Computed values

When a (100)-oriented intermetallic ScPd2Pb surface (space group Fm-3m, No. 225) (outermost layer ScPb, subsurface 2 Pd and, on the other side, outermost layer 2 Pd, subsurface ScPb) is calculated with r²SCAN, the mean surface energy γ is 1.26 J/m2 and the mean tensile surface stress τ (in-plane average) is 1.6 N/m.
We ran r²SCAN on a (211)-oriented Mg4P6N12S surface (space group I-43m, No. 217) (outermost layer half a plane of N, subsurface 2 P, from the bulk band edges) and found that its ionization energy is 7.33 eV.
When a (100)-oriented intermetallic CaY3In2 surface (space group Pmma, No. 51) (outermost layer half a plane of CaY, subsurface Y2In2) is calculated with r²SCAN, the mean surface energy γ is 1.02 J/m2 and the mean tensile surface stress τ (in-plane average) is 0.8 N/m.
When Tb on Na's site in NaSn2(PO4)3 (space group R-3c) is calculated with r²SCAN with HSE06 band edges (remark: further charges may be stable; 4f levels left out), the charge-state transition level (2+/0) referenced to the VBM is 3.08 eV and the charge-state transition level (2+/0) under the CBM is 2.28 eV.
When Cl on O's site in TiGe2O6 (space group C2/c) (site 8f at 0.13 0.48 0.94) is calculated with r²SCAN with HSE06 band edges (remark: further charges may be stable), the ZPL (h⁺ capture at q = 0) is 3.91 eV, the relaxation energy for hole capture in charge state 0 is 1.00 eV, the avg. phonon energy (h⁺ capture at q = 0) is 68 meV, the classical NMP hole-capture barrier (initial charge state 0) is 2.12 eV, the emission peak energy for radiative hole capture in charge state 0 is 2.91 eV and the PL FWHM (300 K, hole capture, initial charge 0) is 0.66 eV.
We ran r²SCAN with HSE06 band edges on a lithium-for-zinc substitution (LiZn) in clinopyroxene ZnCaGe2O6 (space group C2/c, No. 15) (remark: further charges may be stable) and found that its FWHM at room temperature of the luminescence from electron capture by a centre of charge 0 is 0.74 eV.
We ran HSE on the boron-vacancy pair (BC–VC) in 4H-silicon carbide (remark: shallow levels aren't counted) and found that its most positive stable charge state is 1 e and its lowest stable net charge is -1 e.
When interstitial H in ScSbTe3 (space group Pnma) (in the growth that favours it most) is calculated with r²SCAN+rVV10 with HSE06 band edges, the formation energy (charge +1, Fermi level at VBM) is 1.12 eV, the formation energy (charge 0, Fermi level at VBM) is 2.02 eV and the formation energy (charge -1, Fermi level at VBM) is 2.24 eV.
We ran r²SCAN+rVV10 on the (011) surface of montroydite (HgO) (space group Pnma) (ending in O over 2 Hg) and found that its Δz of surface O (positive away from the slab center) is -0.10 Å.
When Sc4SeS2 (space group R-3m) is calculated with r²SCAN, the enthalpy of formation is -1.73 eV atom⁻¹.
When a (131)-oriented surface of hafnium niobium carbide (Hf5NbC6) (space group C2/m, No. 12) (outermost layer Hf5NbC6, subsurface Hf5NbC6) is calculated with r²SCAN, the mean of the two principal surface stresses (tension positive) is 3.2 N/m.
When a nitrogen-for-tellurium substitution (NTe) in 2H-tungsten telluride is calculated with r²SCAN+rVV10 with HSE06 band edges, the N_unpaired (q = 0) is 1 and the N_unpaired (q = -1) is 0.00.
We ran HSE on the nitrogen-scandium pair (NO–ScZr) in monoclinic zirconium dioxide and found that its E_bind (energy cost of separating the pair) for Fermi energy at mid-gap is -0.31 eV and its E_bind (energy cost of separating the pair) for Fermi energy at the conduction band edge is -0.31 eV.
We ran r²SCAN+rVV10 with HSE06 band edges on a carbon-for-antimony substitution (CSb) in Ga4CdSb4Se (space group R3m, No. 160) (Wyckoff site 3a, (x, y, z) = (0, 0, 0.75), atomic chemical potentials minimizing the defect formation energy) and found that its defect formation energy at mid-gap is 1.68 eV.
When O vacancy in HTeO3 (space group Pna21) (site 4a at 0.15 0.84 0.22) is calculated with DD-RSH-CAM, the charge-state transition level (2+/+) referenced to the VBM is 1.39 eV, the charge-state transition level (2+/+) under the CBM is 3.93 eV, the charge-state transition level (+/0) referenced to the VBM is 1.46 eV and the charge-state transition level (+/0) under the CBM is 3.86 eV.
When a nitrogen-for-oxygen substitution (N_O) in VNaO2F2 (space group P21, No. 4) (Wyckoff position 2a (0.41, 0.51, 0.86)) is calculated with HSE, the charge-state transition level (3+/2+) referenced to the VBM is 1.93 eV, the charge-state transition level (3+/2+) under the CBM is 1.93 eV, the charge-state transition level (2+/+) referenced to the VBM is 2.52 eV and the charge-state transition level (2+/+) under the CBM is 1.34 eV.
When diffusion of the C_O-v_O complex in SiO2 (silicon dioxide) (space group P3221, No. 154) (α-quartz, q=-2) is calculated with r²SCAN (remark: The r2SCAN search in the smaller supercell gave a path whose top lies 0.4 eV above this path's highest saddle in that same cell; In r2SCAN a form with the empty site further from the guest, or the host further rearranged, lies up to 0.8 eV below the lowest compact form; The r2SCAN search in 72 sites also met a path whose top is at only about 4.2 eV; The lowest form's or the saddle's largest moves, in the smaller cell and then in HSE06, add up to over 0.8 Å, so HSE06's value is less sure), the migration energy (Em) parallel to [0 0 1] is 4.44 eV, the highest transition-state energy among solute hops is 4.44 eV and the Em (3D, upper bound) is 4.90 eV.
We ran r²SCAN on F on O's site next to a vacancy of O in ZrSiO4 (space group I41/amd) and found that its E_bind (energy cost of separating the pair) for F_O^{+} + v_O^{2+} → (F_O-v_O)^{3+} is 0.30 eV and its E_bind (energy cost of separating the pair) for F_O^{+} + v_O^{0} → (F_O-v_O)^{+} is 0.42 eV.
We ran HSE on the chlorine-lithium pair (ClO–LiGa) in beta-gallium(III) oxide (space group C2/m, No. 12) and found that its charge-state transition level (+/0) referenced to the VBM is 1.03 eV, its charge-state transition level (+/0) under the CBM is 3.15 eV, its charge-state transition level (0/-) referenced to the VBM is 1.32 eV and its charge-state transition level (0/-) under the CBM is 2.87 eV.
We ran HSE on ordered MnSe1.5S0.5 (space group Pm, No. 6) and found that its calculated band gap of the monolayer is 0.06 eV.
When a (001)-oriented ordered ZnTe0.2Se0.8 surface (space group I-4m2, No. 119) (outermost layer half a plane of Zn, subsurface Te, from the bulk band edges) is calculated with HSE, the E_vac − E_CBM is 3.42 eV.
When a lanthanum-for-strontium substitution (La_Sr) in strontium tin vanadium oxide (SrSnV2O8) (space group C2/c, No. 15) is calculated with r²SCAN with HSE06 band edges (remark: further charges may be stable), the N_unpaired (q = +1) is 0.00 and the N_unpaired (q = 0) is 1.
When interstitial O in Lu2WO6 (space group P212121) is calculated with HSE, the charge-state transition level (2+/+) referenced to the VBM is 1.45 eV, the charge-state transition level (2+/+) under the CBM is 3.52 eV, the charge-state transition level (+/0) referenced to the VBM is 1.52 eV, the charge-state transition level (+/0) under the CBM is 3.45 eV, the charge-state transition level (0/2-) referenced to the VBM is 2.75 eV and the charge-state transition level (0/2-) under the CBM is 2.21 eV.
When the silicon-strontium pair (SiHf–SrHf) in baddeleyite-type hafnia is calculated with HSE (remark: some electrons of Si_Hf–Sr_Hf(-4) may be the host's own), the charge-state transition level (2-/4-) referenced to the VBM is 5.46 eV and the charge-state transition level (2-/4-) under the CBM is 0.23 eV.
We ran r²SCAN+U on CaMn7O12 (space group Im-3) and found that its shortest Mn–O bond length is 1.93 Å and its shortest Ca–O bond length is 2.64 Å.
When a neutral B vacancy in BiNi2BP2O10 (space group P21/m) (B-rich) is calculated with r²SCAN+U, the change in total magnetic moment is 3 μB.
We ran r²SCAN on Sr2SnO4 (strontium orthostannate) (space group P42/ncm, No. 138) and found that its enthalpy of formation is -2.64 eV atom⁻¹.
When Co_i diffusion in WSe2 (tungsten diselenide) (space group P63/mmc, No. 194) (bulk 2H, q=0, unpaired electrons: 1) is calculated with HSE (remark: At the lowest form or the saddle a carrier is only weakly bound, and spreads over much of the supercell), the migration barrier within the (0 0 1) plane is 0.77 eV.
When a random alloy of Ge0.938Zn0.062Se (space group Pnma, No. 62) is calculated with r²SCAN+rVV10, the mean separation between nearest-neighbor germanium and selenium atoms is 2.56 Å and the mean separation between nearest-neighbor zinc and selenium atoms is 2.37 Å.
When a (0001)-oriented CrYSeO6 surface (space group P-31c, No. 163) (outermost layer half a plane of CrSe, subsurface 3 O) is calculated with r²SCAN+U, the surface formation energy is 1.06 J/m2.
We ran r²SCAN with HSE06 band edges on Ni on Pd's site in vysotskite (PdS) (space group P42/m) (site 2c at 0 0.5 0, in the growth that favours it most) and found that its defect formation energy at mid-gap is 0.07 eV.
When a (11-20)-oriented wurtzite magnesium selenide surface (outermost layer MgSe, subsurface MgSe) is calculated with r²SCAN+rVV10, the Δz of surface Mg (positive away from the slab center) is -0.41 Å and the Δz of surface Se (positive away from the slab center) is 0.15 Å.